Computed values

Task: estimate the WC result for the (11-20) surface of MgPbSnSe3 (P3m1) (8.3 Å film).
Answer: electron affinity 3.54 eV

Q: What does HSE06 give for the (11-20) surface of HgZn3Se4 (P3m1) (6.1 Å film)?
A: The surface energy is 0.25 J/m2.

Q: What does rVV10 give for Na at the Bi position in paraguanajuatite (bismuth(III) selenide) (1 in 14)?
A: The substitution energy is 0.22 eV.

Task: estimate the HSE06 result for Cl at the O position in a sheet of tellurium trioxide (1 in 24) (remark: doubtful: the moment doesn't fit the electron count, so bands are partly filled on this k-mesh).
Answer: calculated widest gap near the Fermi level 3.478 eV, calculated gap between filled and empty levels 0.000 eV, net spin moment of the cell 0.501 μB and largest spin moment on one atom 0.070 μB

Q: What does PBEsol give for a neutral Cl vacancy (5-fold site) in CsAgCl3 (I4/mmm) (40-atom cell)?
A: The density of states within about 0.4 eV of the Fermi level is 0.226 states/eV per atom.

Task: estimate the MS1 result for Cr3Fe (R-3m).
Answer: density of states within about 0.2 eV of the Fermi level 0.839 states/eV per atom, mean Fermi velocity 4.015 10⁵ m/s, spin polarisation near the Fermi level 29.55 % and largest spin moment on one atom 1.768 μB

Q: What does HSE06 give for the (100) face of Bi2Se2Te (Immm) (10.6 Å film)?
A: The mean distance to the nearest neighbour is 2.831 Å, the distance between the film's outermost nuclei is 8.898 Å and the shortest distance between two atoms is 2.710 Å.

Task: estimate the PBEsol result for I4PbTl2 (C2/m).
Answer: mean electron effective mass 0.36 m_e

Q: What does HSE12s give for a neutral vanadium-site vacancy (site 1 of 2) in Sb2TiV5 (P-4m2) (32-atom cell)?
A: The density of states within about 0.4 eV of the Fermi level is 0.551 states/eV per atom.

Q: What does HSE06 give for Ga2GeO6Si (P31m) (remark: doubtful)?
A: The hole mass (harmonic mean over directions) is 0.945 m_e.

Q: What does r2SCAN give for the (001) face of CuIn2Sb2 (P2_1/c) (8.4 Å film)?
A: The surface energy is 0.37 J/m2.

Task: estimate the r2SCAN result for the (100) surface of CsSbF4 (C2) (3.8 Å film).
Answer: electron affinity 2.28 eV

Task: estimate the PBEsol+DMFT result for a neutral O-site vacancy (next to 4 Mg and 2 V) in Mg3O4V (P2/c) (32-atom cell).
Answer: largest lasting moment of a d shell in the paramagnet 2.945 μB and largest instantaneous moment of a d shell 3.051 μB

Q: What does rVV10 give for a sheet of VPt2S4Te2 (C2/m) (2 layers)?
A: The density of states within about 0.2 eV of the Fermi level is 0.242 states/eV per atom and the largest spin moment on one atom is 1.193 μB.

Q: What does HSE06 give for Ru at the Zr position (12-fold site) in Te4Zr5 (I4/m) (1 in 15)?
A: The density of states within about 0.4 eV of the Fermi level is 0.466 states/eV per atom.

Task: estimate the r2SCAN result for BeCu2SiSe4 (I-42m).
Answer: calculated widest gap near the Fermi level 0.997 eV and calculated gap between filled and empty levels 0.997 eV